Task: estimate the DFT (r2SCAN) result for AlIrHfMg (space group F-43m, #216).
Answer: mean Bader basin volume (Mg) 5.4 Å³, mean Bader basin volume (Hf) 14.6 Å³, mean Bader basin volume (Ir) 34.7 Å³ and mean Bader basin volume (Al) 10.5 Å³

Task: estimate the r2SCAN+rVV10 result for NpYNa2Se4 (space group P2/m, #10).
Answer: mean Bader basin volume (Na) 9.6 Å³, mean Bader basin volume (Y) 15.3 Å³, mean Bader basin volume (Np) 21.8 Å³ and mean Bader basin volume (Se) 37.7 Å³

Task: estimate the r2SCAN+rVV10 result for La4Sr3Se8 (space group C2/m, #12).
Answer: mean Bader basin volume (Sr) 19.1 Å³, mean Bader basin volume (La) 23.2 Å³ and mean Bader basin volume (Se) 38.6 Å³

Task: estimate the r2SCAN+rVV10 result for brushite CaHPO4·2H2O.
Answer: mean Bader basin volume (Ca) 11.5 Å³, mean Bader basin volume (H) 1.7 Å³, mean Bader basin volume (P) 2.8 Å³ and mean Bader basin volume (O) 16.0 Å³

Q: What does DFT (r2SCAN) give for Cu4NiZr (space group F-43m, #216)?
A: The mean Bader basin volume (Zr) is 13.4 Å³, the mean Bader basin volume (Ni) is 14.5 Å³ and the mean Bader basin volume (Cu) is 12.5 Å³.

Q: What does r2SCAN+rVV10 give for ZrGeTeSe3 (space group Cmc21, #36)?
A: The mean Bader basin volume (Zr) is 13.6 Å³, the mean Bader basin volume (Ge) is 17.8 Å³, the mean Bader basin volume (Te) is 34.5 Å³ and the mean Bader basin volume (Se) is 29.0 Å³.

Q: What does r2SCAN+rVV10 give for Bi2Sn6Pd (space group P-62m, #189)?
A: The mean Bader basin volume (Pd) is 20.1 Å³, the mean Bader basin volume (Sn) is 26.8 Å³ and the mean Bader basin volume (Bi) is 31.2 Å³.

Task: estimate the DFT (r2SCAN) result for PdMoTa2 (space group P4/mmm, #123).
Answer: mean Bader basin volume (Ta) 15.1 Å³, mean Bader basin volume (Mo) 17.1 Å³ and mean Bader basin volume (Pd) 19.0 Å³

Task: estimate the r2SCAN+U result for InNiCuF6 (space group P-31c, #163).
Answer: mean Bader basin volume (Cu) 12.6 Å³, mean Bader basin volume (Ni) 8.9 Å³, mean Bader basin volume (In) 11.6 Å³ and mean Bader basin volume (F) 13.5 Å³

Task: estimate the r2SCAN+rVV10 result for NaK5P2 (space group P63/mmc, #194).
Answer: mean Bader basin volume (K) 27.1 Å³, mean Bader basin volume (Na) 13.9 Å³ and mean Bader basin volume (P) 64.2 Å³

Task: estimate the DFT (r2SCAN) result for USbS (space group P4/nmm, #129).
Answer: mean Bader basin volume (U) 21.6 Å³, mean Bader basin volume (Sb) 26.8 Å³ and mean Bader basin volume (S) 25.8 Å³

Q: What does DFT (r2SCAN) give for Bi2PtO4 (space group P4/ncc)?
A: The mean Bader basin volume (Bi) is 22.2 Å³, the mean Bader basin volume (Pt) is 16.4 Å³ and the mean Bader basin volume (O) is 13.0 Å³.